Computed values

ωB97M-V without VV10//ωB97X-D3(BJ) run on gaseous SbCl3(PMe3), name: trichloro(trimethylphosphine)antimony (remark: not checked against measurements) finished: static isotropic electronic polarizability α_iso = 23.0 Å³
ωB97M-V without VV10//ωB97X-D3(BJ) run on gaseous TiCl3(dmae), name: trichloro(2-dimethylaminoethoxo)titanium (remark: not checked against measurements) finished: static isotropic electronic polarizability α_iso = 20.9 Å³
ωB97M-V without VV10//ωB97X-D3(BJ) run on gaseous VCpF, name: (cyclopentadienyl)fluorovanadium (remark: not checked against measurements) finished: static isotropic electronic polarizability α_iso = 11.7 Å³
ωB97M-V without VV10//ωB97X-D3(BJ) run on gaseous W(CO)5(PMe3), name: pentacarbonyl(trimethylphosphine)tungsten (remark: not checked against measurements) finished: static isotropic electronic polarizability α_iso = 28.4 Å³
ωB97M-V without VV10//ωB97X-D3(BJ) run on gaseous Zr(NCO)(NMe2)3, name: tris(dimethylamido)(isocyanato)zirconium (remark: not checked against measurements) finished: static isotropic electronic polarizability α_iso = 25.7 Å³
ωB97M-V without VV10//ωB97X-D3(BJ) run on gaseous BMe2(Me-amd), name: (N,N'-dimethylacetamidinato)dimethylborane (remark: not checked against measurements) finished: static isotropic electronic polarizability α_iso = 15.9 Å³
ωB97M-V without VV10//ωB97X-D3(BJ) run on gaseous AsMe2(NEtMe), name: (ethylmethylamino)dimethylarsine (remark: not checked against measurements) finished: static isotropic electronic polarizability α_iso = 15.6 Å³
ωB97M-V without VV10//ωB97X-D3(BJ) run on gaseous CoCp(CO)(NMe3), name: carbonyl(cyclopentadienyl)(trimethylamine)cobalt (remark: not checked against measurements; a ground state's spin is unsure) finished: static isotropic electronic polarizability α_iso = 21.3 Å³